Calculated properties

Q: What does GW (G0W0 from r2SCAN) give for As substituting for Te (site 2 of 2) in Ba4SeTe3 [Pmmm] (1 in 12) (remark: doubtful)?
A: The theoretical largest gap near EF is 1.081 eV.

Q: What does DFT-PBEsol give for ZrTiNb2N4 [P3m1]?
A: The mean atomic volume is 10.5 Å³/atom.

Task: estimate the DFT-r2SCAN result for Ru5Rh3Co4 [P3m1].
Answer: D(E) averaged from about 0.4 eV below to about 0.4 eV above EF 0.961 states/eV per atom, degree of spin polarisation around EF -15.69 % and maximum spin magnetic moment on a single atom 1.974 Bohr magnetons

Task: estimate the DFT-HSE06 result for a neutral vacant Cu site (VCu) (6-fold site) in Mn3Cu3Se8 [R-3m] (28-atom supercell).
Answer: total spin moment per cell 15.05 Bohr magnetons and maximum spin magnetic moment on a single atom 3.928 Bohr magnetons